DFT results

1. monoclinic ZrO₂ (P2₁/c), nitrogen substitutional on oxygen next to an yttrium substitutional on zirconium (N_{O}–Y_{Zr}), charge +1, spin 1/2, on the O site with 3 Zr at a mean 2.09 Å, about C1 symmetry, nucleus: Zr with 7 O at 2.07 to 2.32 Å, 3.19 Å from the atom with the most spin: DFT-HSE06 (remark: the isotropic part is numerically unsure by about 3 MHz; the isotropic part lacks core polarization) ⁹¹Zr hyperfine interaction tensor eigenvalue closest to zero -11.1 MHz, A(⁹¹Zr) principal value (middle in magnitude) -11.2 MHz, ⁹¹Zr principal hyperfine coupling constant of largest magnitude -16.7 MHz
2. β-Si₃N₄(0001) surface terminated with 6.0 NH₂ and 6.0 NH per nm², band of the bend of NH bonded to two Si (mixed with the antisymmetric Si-N stretch of NH bonded to two Si; the 2nd highest in wavenumber of 3 such; one mode per cell) at the reacting site after the step N-HfCl3* + NH3 → N-HfCl2(NH2)* + HCl (earlier: HfCl4 binds at N-H and loses Cl as HCl), 1.5 nm² cell: r²SCAN+rVV10 (remark: such values missed their lab check in r2SCAN+rVV10; the product may have lower forms) ω_harm 1152 cm-1, harmonic frequency of the deuterated isotopologue (D replacing H) 992 cm-1
3. O-deficient, Be-doped monoclinic ZrO₂ (P21/c), 3.12% of cation sites holding Be and 1.56% of O sites empty for charge neutrality, clamped to the polar phase's (111) plane at +2% biaxial strain, in its own lowest orientation, one quasi-random Zr31BeO63 cell: DFT-PBEsol (remark: not checked against measurements) energy relative to the polar o-phase (Pca2_1) film -26.7 meV per formula unit
4. fluorinated α-Al₂O₃(0001) slab with 15.3 nm⁻² bridging F, recoil ejection of Al from the surface, kick along the outward normal to the Al atom, which has 6 Al-O bonds to the surface and lies 2.89 Å below the highest atom, 1.37 nm² cell at 0 K: DFT-r2SCAN mean d_Al-O to the surface prior to the kick 1.92 Å, q(Al) of the kicked atom (Bader partitioning, before recoil) 2.51 e, mean Bader charge on the bonded O neighbors before the kick -1.66 e
5. IrCl(CO)₃* → Ir(CO)₃* + Cl* on Ir(111) precovered with 15.5 Zn/nm², 1.03 nm² cell: rev-vdW-DF2 (remark: this method missed its lab check on clean surfaces' barriers; it may split as it lands; DFT didn't follow the whole path) transition-state energy relative to the adsorbed reactant 0.18 eV
6. c-In₂O₃, titanium substitutional on indium next to an oxygen interstitial (Ti_{In}–Oᵢ), charge -1, C1 symmetry, local vibrational mode: the 2nd highest of 4, mostly of atoms other than the defect's O: DFT-r2SCAN (remark: its lab check passed, but had no case like this) harmonic vibrational wavenumber 710 cm-1, ¹⁸O-labelled mode wavenumber in the harmonic approximation (label replacing the ¹⁶O of the defect) 708 cm-1
7. ZnSe, carbon substitutional on selenium (C_{Se}), charge -2, no free-carrier scattering: HSE06 (partly with r²SCAN force constants) + T-matrix and Boltzmann transport (remark: the same calculation in r2SCAN missed its lab check on dopants that give free carriers; the defect's scattering is probably a little low) 300 K lattice thermal conductivity at a defect density of 1E17 cm-3 17.5 W m-1 K-1, lattice thermal conductivity κ_L (300 K, 1e18 defects/cm³) 17.4 W m-1 K-1, phonon thermal conductivity at 300 K and a defect density of 1 × 10¹⁹ cm⁻³ 16.7 W m-1 K-1, lattice contribution to the thermal conductivity at 300 K with 1 × 10²⁰ defects per cm³ 13.2 W m-1 K-1, κ_ph (T = 300 K, n_def = 1 × 10²¹ cm⁻³) 6.98 W m-1 K-1
8. antipolar orthorhombic (Pbca) Hf0.5Zr0.5O2 with Ba on 3.12% of the cation sites and compensating vacancies on 1.56% of the O sites, clamped to the polar phase's (111) plane at +1% biaxial strain, in its own lowest orientation, one quasi-random Zr16Hf15BaO63 cell: r²SCAN+rVV10 (remark: not checked against measurements) energy relative to the polar o-phase (Pca2_1) film -10.3 meV per formula unit
9. WC (P6̄m2), B at a vacancy trap on the W sublattice, B next to 2 C: DFT-r2SCAN ħω_min of the three B normal modes (frozen host) 34 meV, intermediate ħω of the three localized B modes in a rigid host lattice 88 meV, vibrational quantum hν of B in a rigid host (stiffest of three modes) 115 meV
10. (101̄0) face of AlN with no preadsorbed species, etch step *NH2 + *NH → *N + NH3(g) (NH3 forming from NH2 and a neighbouring NH; once the site has reacted with 3 HBr), 0.93 nm² cell: HSE06-D3(BJ)//r²SCAN+rVV10 (remark: not checked against measurements; the initial surface may have a lower form) ΔE‡ 3.23 eV, backward activation energy E_a,b (adsorbed products as reference) 0.37 eV
11. amorphous In-Zn-O with In:Zn = 5:1, In atom (bonded to 5 O; to 6 O without the defect; 2.47 Å from the defect) at an O vacancy holding one H (charge +1; as H on metal; the missing O was bonded to 2 In and 1 Zn; nearest metals Zn at 1.9 Å, In at 2.2 Å, In at 2.5 Å, Zn at 3.2 Å and In at 3.2 Å): HSE06 on r²SCAN geometries (remark: such values missed their lab check, which had only other elements; a learned potential made the glass) ¹¹⁵In nuclear quadrupole coupling constant (C_Q) -292 MHz
12. 2×1-reconstructed Si(001) with rebonded SB steps, otherwise H-terminated, reaction B2H6(g) → BH3* + BH3(g) (dissociative adsorption) at two neighbouring rebonded atoms at a step's foot (bare Si and bare Si), 4.73 nm² cell: ωB97M-V//r²SCAN+rVV10 (remark: not checked against measurements; other bonds change too) overall reaction energy, from separated reactants to separated products -0.73 eV